Calculated properties

Crystal & Space group & Case & Theory & Remark & Result \\
\hline
aqueous cleavage of the Si-O bond of Si(OH)3-OAl(OH)3⁻ (a cluster model of a silicate of Al) by F⁻ & - & explicit solvation by 3 further H2O, 1 mol dm⁻³ etchant, by an associative mechanism & ωB97M-V/C-PCM//B3LYP-D4 & this method missed its lab check; the change with temperature is unreliable; continuum solvation is poor at so high a charge; the metal has fewer neighbors than in many solids, so may react far more easily than its film; the metal may hold too few waters; forms with a further bridge, which can be much lower, were left out & log10 of the per-bond transition state theory rate in s⁻¹ at 80 °C in 1 M etchant -2.4 \\
B1 magnesium oxide & - & Nb replacing Mg, total magnetic moment 2 μB for q = +1 and 3 μB for q = 0 & r2SCAN & - & generalized coordinate change ΔQ, charge states +1/0 1.06 amu^½ Å; largest single-atom relaxation between charge states +1 and 0 0.10 Å \\
amorphous indium-gallium oxide (3:1 In:Ga) & - & In atom (bonded to 5 O; to 6 O without the defect; 2.47 Å from the defect) at an O vacancy holding one H (charge +1; as H on metal; the missing O was bonded to 3 In and 1 Ga; nearest metals In at 2.1 Å, Ga at 2.2 Å, In at 2.2 Å, In at 2.5 Å and In at 3.4 Å) & r2SCAN & not checked against measurements; a learned potential made the glass; without the cell's charged background, about 0.2 eV higher per unit of positive charge; with the core hole its sign may differ & initial-state chemical shift of the In 1s binding energy from its mean in the defect-free film -0.35 eV; In 1s BE shift (initial state only, same atom, defective minus pristine) 0.44 eV \\
amorphous indium-gallium oxide (2:1 In:Ga) & - & O atom (bonded to 3 In and 1 Ga; 2.82 Å from the defect) at interstitial H (charge -1; as H on metal; nearest metals In at 1.9 Å, In at 1.9 Å, Ga at 2.6 Å, In at 3.2 Å and Ga at 3.3 Å) & r2SCAN & such values missed their lab check; a learned potential made the glass; usually not the lowest form at this charge; includes a lasting rearrangement of the glass & C_Q (e²qQ/h) of ¹⁷O 3.04 MHz; EFG asymmetry parameter η 0.34 \\
O_i in a-In-Ga-Zn-O (In:Ga:Zn = 3:1:2) & - & at a site where it rests at charge 0 as a peroxide ion, with O bonded to Ga at 1.86 Å, In at 2.27 Å, and O bonded to Zn at 2.02 Å, In at 2.32 Å, Fermi level at the conduction band minimum, against ½O2 & HISS & a learned potential made the glass; not checked against measurements, and a related check on crystals missed; a single hole may be bound too weakly; one site in one model & E$_{form}$, charge state -1 0.14 eV \\
hydroxylated (0001) slab of hexagonal La$_2$O$_3$ (OH coverage: 10.0 nm⁻²) & - & surface O atom (bonded to H and 2 La, and to Zr of the adsorbate; donating an H bond to O; 0.1 Å above the adsorbate-free surface's top heavy atom) beside the adsorbed product of the step O-H* + Zr(NEtMe)4 → O-Zr(NEtMe)3* + HNEtMe, 0.83 nm⁻² coverage & r2SCAN ΔSCF on r2SCAN+rVV10 geometries & its lab check passed, but had no case like this; one of several forms of this termination; the surface is metastable, as it has a lower form; the substrate's O line converged slowly; the product may have lower forms; a little less sure, as it converged slowly & O 1s core-level shift with respect to the substrate line 2.56 eV; ΔBE_final(O 1s) vs. substrate peak 1.16 eV \\
the reaction PtCl2(CO)2* → PtCl(CO)2* + Cl* on Si-terminated PtSi(011) (axes b < a < c) precovered with 15.8 Si per nm² & - & 1.58 nm² cell & optB88-vdW//rev-vdW-DF2 & the same calculation in rev-vdW-DF2 missed its lab check on clean surfaces' barriers; the surface itself rearranges; an adsorbed state may be short-lived; the barrier may be too high, as the path starts above the reactants' lowest state; the saddle has no imaginary mode on a rigid slab; the search may have missed a lower arrangement of the layer; the saddle is mainly another motion than the bond's breaking & E$_a$ from the adsorbed reactant 0.36 eV \\
amorphous Ga-Zn oxide (Ga:Zn = 1:5) & - & Zn atom (bonded to 4 O; 3.91 Å from the defect) at an O vacancy holding one H (charge +1; as H on metal; the missing O was bonded to 4 Zn; nearest metals Zn at 1.8 Å, Zn at 1.9 Å, Zn at 2.6 Å, Zn at 2.7 Å and Zn at 3.1 Å) & r2SCAN & not checked against measurements; a learned potential made the glass; without the cell's charged background, about 0.2 eV higher per unit of positive charge; with the core hole its sign may differ & initial-state chemical shift of the Zn 1s binding energy from its mean in the defect-free film 0.26 eV; Zn 1s BE shift (initial state only, same atom, defective minus pristine) -0.10 eV \\
interstitial oxygen near the interface between amorphous HfO$_2$ and the underlying amorphous SiO$_2$ & - & site in a-HfO$_2$ at 3.4 Å from interface no. 2, bound to 2 O in the +2 state and to 4 Hf in the -2 state & TASK & one site in one model; a metastable level in HSE06; the glass itself may hold the carrier; not converged with the cell's size; its depth differs with its charge; the same calculation in HSE06 missed its lab check & (+2/+1) charge transition level above the VBM of amorphous HfO$_2$ 0.41 eV \\
amorphous InGaZnO4 & - & reaction In-O + NH3 → In-NH2 + H-O of one molecule with one In-O bond, at one 2.19 Å bond picked as typical, with the attacked In bonded to 6 O, and the leaving O to 4 In at angles of 108°, 112° and 139° to the bond & r2SCAN+rVV10 & this method missed its lab check on reaction energies; a learned potential made the glass; other bonds change too; the search is unsure in glasses with a metal; the attacked bond doesn't fully break & net reaction energy E$_{rxn}$ (reference: molecule in vacuum and empty glass matrix, negative values favorable) 1.63 eV \\
a shorted capacitor of polar (Pca21) ZrO2 (001) between N-ended TiN(111) electrodes & - & 8 cation planes thick, rock-salt TiN strained to fit the film, abrupt single-domain model, polarization counted from cubic fluorite & HSE06 band edges on the r2SCAN+rVV10 line-up & this method missed its lab check; an electrode reconstructed & electron injection barrier at the electrode from which the polarization points away 2.80 eV; Schottky barrier for electrons Φ$_{Bn}$ (P toward the contact) 4.39 eV; Schottky barrier for holes Φ$_{Bp}$ (P away from the contact) 2.79 eV; Φ$_p$ (P pointing toward the interface) 1.20 eV \\
substitutional nitrogen (N_O) near the interface in an amorphous Al$_2$O$_3$-on-InGaZn$_4$O$_7$ stack, both layers amorphous & - & d = 2.3 Å from interface 1 into a-Al$_2$O$_3$, local coordination 4 × Al & HISS & one site in one model; the glass itself may hold the carrier; includes a wider rearrangement of the stack; not converged with the cell's size; the same calculation in HSE06 missed its lab check & (+5/+4) charge transition level above the VBM of amorphous InGaZn$_4$O$_7$ 0.79 eV \\
amorphous In-Ga-Zn oxide (In:Ga:Zn = 2:1:1) & - & metal atom (of those within 4 Å) whose 1s level changes most at an O vacancy (charge +2) & HSE06 ΔSCF on r2SCAN geometries & not checked against measurements; a learned potential made the glass; some sites include a lasting rearrangement of the glass & 1-standard-deviation spread of the In 3d XPS chemical shift over the 17 sites at which that atom is indium 0.40 eV \\
reaction Rh(CH2CHCHCH2)(Cp)* → Rh(cyclo[CCHCHCHCH])(CH2CHCHCH2)* + H* on Rh(100) & - & - & rev-vdW-DF2 & this method missed its lab check; it probably has a faster way to split & transition-state energy referenced to the vapour-phase reactant -3.51 eV \\
gas-phase ligand exchange TiCpCl3 + Al(CH3)3 → Ti(CH3)Cl3 + Al(CH3)2Cp & - & - & r2SCAN-D4//ωB97X-D3(BJ) & not checked against measurements; a lower saddle may exist & singlet TS enthalpy at 298 K with respect to the isolated reactants (step 2 of 2) 102.3 kJ/mol \\
Al(CH$_2$CHCH$_2$)Cl* → Al(CH$_2$CHCH$_2$)* + Cl* on the Al-terminated Ni$_2$Al$_3$(10$\bar{1}$1) surface & - & - & optB88-vdW//rev-vdW-DF2 & this method puts whole depositions too far uphill & reaction energy relative to isolated adsorbed species, without coadsorbate interactions -0.01 eV \\
zincblende Si$_{0.5}$Ge$_{0.5}$ & F$\bar{4}$3m, No. 216 & Au replacing Si, an ordered alloy, charge -1, atom: Ge with 3 Si at 2.35 to 2.39 Å and 1 Au at 2.44 Å, 2.4 Å from the defect & r2SCAN ΔSCF & such values missed their lab check; the ground state's spin is unsure; one k-point can split like atoms by about 0.3 eV & Ge 2p core-level binding energy shift from the defect-free crystal -0.85 eV; initial-state term of ΔE$_B$(Ge 2p) (defective minus perfect crystal) -0.73 eV; final-state relaxation contribution to the Ge 2p BE shift from the perfect-lattice value -0.12 eV \\
4H-silicon carbide & - & Al replacing Si complexed with Ge replacing Si, 4H polytype, charge 0, spin 1/2, on the hexagonal site of Si and the hexagonal site of Si, about C1 symmetry, nucleus: C with 3 Si at 1.88 Å and 1 Ge at 1.98 Å, 6.3 Å from the atom with the most spin & HSE06 & probably depends on the cell's size & smallest-magnitude principal value of the ¹³C hyperfine tensor -2.77 MHz; intermediate-magnitude principal value of the ¹³C hyperfine tensor -2.87 MHz; largest-magnitude principal value of the ¹³C hyperfine tensor 24.9 MHz; core contribution to A$_{iso}$(¹³C) -10.7 MHz \\
amorphous indium-gallium oxide (1:5 In:Ga) & - & O atom (bonded to 1 In and 2 Ga; 3.23 Å from the defect) at an O vacancy (charge 0; the missing O was bonded to 3 Ga; nearest metals Ga at 1.5 Å, Ga at 1.8 Å, Ga at 2.4 Å, Ga at 2.9 Å and In at 3.6 Å) & r2SCAN & not checked against measurements; a learned potential made the glass; with the core hole its sign may differ & initial-state chemical shift of the O 1s binding energy from its mean in the defect-free film -0.68 eV; O 1s BE shift (initial state only, same atom, defective minus pristine) -0.04 eV \\
the reactant complex of the gas-phase protolysis NiCl2 + HN(CH3)2 → Ni(N(CH3)2)Cl + HCl & - & triplet & ωB97M-V//ωB97X-D3(BJ) & not checked against measurements & enthalpy minus the summed enthalpies of the isolated reactants, all at 298 K -144.0 kJ/mol \\
aqueous conversion of [Zr(HPO4)2(OH)(H2O)2]⁻ (pentagonal bipyramidal, singlet, ligand bound by 4 phosphoryl O, protonated at phosphoryl O ×2) to [Zr(HPO4)2(OH)(H2O)4]⁻ (dodecahedral, singlet, ligand bound by 3 phosphoryl O, protonated at phosphoryl O ×2) & - & balanced by liquid water; ligand, in any protonation state: phosphate & ωB97M-V/SMD//B3LYP-D4 with 12 explicit outer waters and a learned potential's vibrations & not checked against measurements; unsure by about 10 kJ/mol & ΔG° at 25 °C 7.0 kJ/mol \\
amorphous gallium-zinc oxide (1:1 Ga:Zn) & - & O atom (bonded to 3 Ga; 2.66 Å from the defect) at an O vacancy (charge 0; the missing O was bonded to 2 Ga and 1 Zn; nearest metals Ga at 1.7 Å, Zn at 1.9 Å, Ga at 2.9 Å, Ga at 3.0 Å and Ga at 3.6 Å) & r2SCAN & such values missed their lab check; a learned potential made the glass; includes a lasting rearrangement of the glass & C_Q (e²qQ/h) of ¹⁷O 4.81 MHz; EFG asymmetry parameter η 0.19 \\
O(2×2)/Ru(0001) surface with hcp-site O at 1/4 ML coverage & - & N atom (in C4H11NSi; bonded to 2 C and Si, and to Ru of the surface) of reacted SiH3(NEt2) (split into C4H11NSi (on O and Ru) and 2 × H (on Ru)), 0.99 nm⁻² coverage & PBEsol ΔSCF on r2SCAN+rVV10 geometries & its lab check passed, but had no case like this; other products may be lower & N 1s core-level binding energy relative to E$_F$ (calibrated against one experimental peak) 398.72 eV \\
aminated monoclinic HfO$_2$(001) slab with 3.8 NH$_2$ and 3.8 OH per nm², both in bridge sites & - & O atom (bonded to Ru, and to Hf of the surface) of intact adsorbed RuO4, 0.95 nm⁻² coverage & HSE06 ΔSCF on r2SCAN+rVV10 geometries & its lab check passed, but had no case like this; the surface is metastable, as it has a lower form; less sure, as electrons probably drifted into a level that the hole pulls down & E$_B$(O 1s) (adsorbate-free surface E$_{vac}$ = 0, calibrated to one experimental line) 537.03 eV; O 1s core-level shift with respect to the substrate line 2.33 eV \\